Q: What does PBEsol ΔSCF on HSE06 geometries give for an O atom (bonded to 2 Si at 1.61 to 1.64 Å with an angle of 166°; 1.6 Å from the defect's centre; 0.3 Å into the amorphous SiO2 from the interface) at a Si dangling bond (backed by two Si and one O) (charge 0; spin moment 1 μB; 0.8 Å into the Si from the interface) in a stack of model structure 3 for the SiO2-on-Si(001) system (remark: atoms' shifts narrowly missed their lab check; one small model of the interface)?
A: The initial-state part of the defect-induced O 1s BE shift (same atom, with vs. without the defect) is 0.20 eV and the final-state contribution to the O 1s core-level shift relative to the same atom without the defect is -0.23 eV.

Q: What does r²SCAN ΔSCF on r²SCAN+rVV10 geometries give for an O atom (bonded to C, and to Ge of the surface) of intact adsorbed HCOOH on bare Ge(100), with buckled dimers (p(2×2)) (coverage 0.78 per nm²) (remark: not checked against measurements)?
A: The initial-state term of ΔEB(O 1s) relative to O attached to C in HCOOH gas is 2.04 eV.